First-principles data

When neutral indium on the arsenic site (InAs) (site 2 of 2) in As₂In₅NP₂ (space group Cm) (30-atom cell) is calculated with DFT (PBEsol) (remark: doubtful), the net spin moment of the cell is 0.444 μB and the largest spin moment on one atom is 0.041 μB.
We ran DFT-LDA on a neutral nitrogen monovacancy (VN) (site 2 of 8) in Ge₃N₈Si₃ (space group Cc) (28-atom cell) and found that its net spin moment of the cell is 1 μB and its largest spin moment on one atom is 0.435 μB.
We ran DFT-LDA on antimony incorporated on the selenium sublattice (SbSe) (site 1 of 2) in KLi₂NaSe₂ (space group P4mm) (1 in 8) (remark: doubtful) and found that its net spin moment of the cell is 0.332 μB and its largest spin moment on one atom is 0.083 μB.
When As substituting for S (site 3 of 3) in Sn2S3Se (space group P3m1) (1 in 12) is calculated with PBE+D3(BJ) (remark: doubtful: the moment doesn't fit the electron count, so bands are partly filled on this k-mesh), the net spin moment of the cell is 0.777 μB and the largest spin moment on one atom is 0.137 μB.
When germanium incorporated on the nitrogen sublattice (GeN) (next to 3 Al and 1 Sc) in AlN₂Sc (space group P3m1) (1 in 18) is calculated with DFT (PBE), the net spin moment of the cell is 1 μB and the largest spin moment on one atom is 0.183 μB.
When bismuth incorporated on the hafnium sublattice (BiHf) in GeHfMg₂O₆ (space group R3) (1 in 4) is calculated with r2SCAN+D3(BJ)-ATM, the net spin moment of the cell is 1 μB and the largest spin moment on one atom is 0.185 μB.
We ran DFT-LDA on Cu substituting for Mg (site 1 of 2) in MgS (space group P63mc) (1 in 16) and found that its net spin moment of the cell is 1.001 μB and its largest spin moment on one atom is 0.368 μB.
We ran r2SCAN+rVV10 on phosphorus incorporated on the selenium sublattice (PSe) (site 3 of 3) in GeSSe₃Sn (space group P3m1) (1 in 12) and found that its net spin moment of the cell is 1 μB and its largest spin moment on one atom is 0.287 μB.
When copper incorporated on the cadmium sublattice (CuCd) (site 3 of 4) in Cd₆Se₅Te (space group R3) (1 in 12) is calculated with optB88-vdW (remark: doubtful), the net spin moment of the cell is 0.462 μB and the largest spin moment on one atom is 0.119 μB.
When a neutral Li vacancy (site 1 of 2) in Li3FeF6 (space group P-31m) (30-atom cell) is calculated with WC, the net spin moment of the cell is 14 μB and the largest spin moment on one atom is 3.833 μB.
When Ru substituting for Al (site 5 of 6) in Al6P2AsSb3 (space group Pmm2) (1 in 24) is calculated with DFT (PBE) (remark: doubtful), the net spin moment of the cell is 1 μB.
When scandium incorporated on the strontium sublattice (ScSr) (site 1 of 2) in BaF₈Sr₃ (space group C2/m) (16.7% Sc) is calculated with DFT (PBE), the net spin moment of the cell is 0.926 μB and the largest spin moment on one atom is 0.541 μB.
When iron incorporated on the molybdenum sublattice (FeMo) in 3R-MoTe₂ (14.3% Fe) is calculated with optB88-vdW, the net spin moment of the cell is 2 μB and the largest spin moment on one atom is 1.837 μB.
We ran r2SCANh on nitrogen incorporated on the carbon sublattice (NC) (site 3 of 5) in C₅Si₄Sn (space group R3m) (6.67% N) (remark: doubtful) and found that its net spin moment of the cell is 0.112 μB and its largest spin moment on one atom is 0.007 μB.
When a neutral copper interstitial defect (Cuᵢ) in Mo₂S₃Te (space group P3m1) (24-atom cell) is calculated with RPBE+U (remark: doubtful), the net spin moment of the cell is 0.128 μB and the largest spin moment on one atom is 0.039 μB.
When nickel incorporated on the zinc sublattice (NiZn) (site 1 of 5) in CdO₆Zn₅ (space group P3m1) (1 in 15) is calculated with DFT (PBE) (remark: doubtful: the moment doesn't fit the electron count, so bands are partly filled on this k-mesh), the net spin moment of the cell is 2.251 μB and the largest spin moment on one atom is 1.561 μB.